Calculations on an Ag-on-Ga antisite in AgGaSiS₄ [I4̄, tetragonal] with r2SCAN with HSE06 band edges yield a transition level above valence band (-1/-2) of 1.62 eV and a transition level below conduction band (-1/-2) of 1.94 eV. With DFT (r2SCAN), we obtain for a dilute S solute in face-centered cubic Au (remark: it replaces Au) a heat of solution from its element of 1.39 eV, a heat of solution at saturation of 1.73 eV, a change of volume of 0.8 Å³ per solute atom and a strongest binding with a neighbouring vacancy of 0.50 eV. Calculations on the Mg₃Ir(101̄1) surface [P6₃cm, hexagonal] (outermost layer half a layer of Ir, subsurface MgIr and, on the other side, outermost layer half a layer of Ir, subsurface 2 Mg) with DFT (r2SCAN) yield a mean surface energy of 1.32 J/m² and a mean tensile surface stress averaged over directions of 0.7 N/m. Calculations on Cd on Ag's site in AgIr(SO4)2 [C2/m] with r2SCAN with HSE06 band edges (remark: further charges may be stable) yield a unpaired electrons (charge +1) of 0.00 and a unpaired electrons (charge 0) of 1. With r2SCAN+rVV10 with HSE06 band edges, we obtain for Ga substituting for Ge in Cs₂RbGe₂Br₇ [C2/m, monoclinic] a transition level above valence band (0/-1) of 0.89 eV and a transition level below conduction band (0/-1) of 0.88 eV. With r2SCAN+rVV10 with HSE06 band edges, we obtain for a N vacancy in LiAl(NH₂)₄ [P2₁/c, monoclinic] (Wyckoff position 4e at (0.21, 0.54, 0.23), chemical potentials fixed by the host's decomposition products) (remark: further charges may be stable) a formation energy with Fermi level in mid gap of 1.82 eV. With r2SCAN with HSE06 band edges, we obtain for a Cs vacancy in CsLiCN₂ [P2/c, monoclinic] (remark: further charges may be stable) an emission width at 300 K (electron capture at charge 0) of 0.57 eV. Calculations on Sn substituting for As in Ba₃As₁₄ [P2₁/c, monoclinic] (Wyckoff 4e, x = 0.34, y = 0.72, z = 0.72) with hybrid DFT (HSE06) (remark: further charges may be stable) yield a transition level above valence band (0/-1) of 0.37 eV and a transition level below conduction band (0/-1) of 1.39 eV. With hybrid DFT (HSE06), we obtain for the hexagonal antiperovskite Ba₃SbN(101̄1) surface [P6₃/mmc, hexagonal] (outermost layer half a layer of N, subsurface 2 Ba, from the bulk band edges) an electron affinity of 1.1 eV. With hybrid DFT (HSE06), we obtain for a complex of In substituting for Hf and Al substituting for Hf in monoclinic HfO₂ (remark: shallow levels aren't counted) a lowest stable charge of -2 e. With r2SCAN+U, we obtain for the double perovskite Y₂CoMnO₆(101̄) surface (outermost layer O, subsurface O and O) a moment within spheres of topmost atoms (Mn) of 2.65 μB and a moment within spheres of topmost atoms (Co) of 2.48 μB. With DFT (r2SCAN), we obtain for the YHf₂N₃(101̄1) surface [P3̄m1, trigonal] (outermost layer half a layer of Y, subsurface N) an outer atoms move out from slab middle (Y) of 0.16 Å.